crystal, symmetry, case, functional, remark, initial-state ΔBE(O 1s) vs. defect-free crystal (single atom at r = 0.9 Å from defect center) [eV], "initial-state O 1s ΔBE referenced to the defect-free host (1 atom, distance to defect center 2.3 Å, algebraic minimum over 2 nonequivalent sites at that distance) [eV]", initial-state O 1s core-level binding energy shift relative to the pristine crystal for an atom 2.3 Å from the defect center (higher value of 2 inequivalent site types at that distance) [eV], initial-state ΔBE(O 1s) vs. defect-free crystal (single atom at r = 2.4 Å from defect center) [eV], initial-state ΔBE(O 1s) vs. defect-free crystal (single atom at r = 2.9 Å from defect center) [eV], "initial-state O 1s ΔBE referenced to the defect-free host (1 atom, distance to defect center 3.0 Å, algebraic minimum over 2 nonequivalent sites at that distance) [eV]"
β-Ga2O3, C2/m, "Ge on Ga's site next to In on Ga's site, charge +1, on the Ga site with 4 O at 1.84 to 1.87 Å and the Ga site with 6 O at 1.94 to 2.07 Å", DFT-r2SCAN, such values missed their lab check, 1.01, 0.27, 1.07, 0.33, 1.06, 0.48